First-principles data

At the revTPSS level, Mo$_{3}$Nb$_{4}$Ti (Pmmm) shows an E$_{f}$ of -0.08 eV/atom.
According to r²SCAN, PbPd$_{5}$Si (P4/mmm) has a shear modulus of 57 GPa and a modulus of elasticity in tension of 152 GPa.
According to r2SCAN+U, the (100) orthorhombic perovskite dysprosium cobaltate surface (on: anion) has an anion-site hydrogen adsorption energy ΔE$_{ads}$ of -2.10 eV.
According to r²SCAN, the (010) surface of RbCu2TaTe4 (Ama2) has a γ$_{surf}$ of 0.12 J m-2.
At the r²SCAN level, Mg4Al3Cr4AsS16 (P2/m) shows a B$_{0}$ of 85 GPa.
According to r²SCAN, AlTc$_{3}$W$_{2}$ (P4/mmm) has an E$_{f}$ of -0.27 eV/atom.
At the HSE level, V$_{3}$Mg$_{2}$O$_{8}$ (P6$_{3}$mc) shows an E$_{f}$ of -2.66 eV/atom.
At the r²SCAN level, CaO$_{2}$ (calcium dioxide) (Pa-3) shows a shear modulus of 18 GPa and a modulus of elasticity in tension of 52 GPa.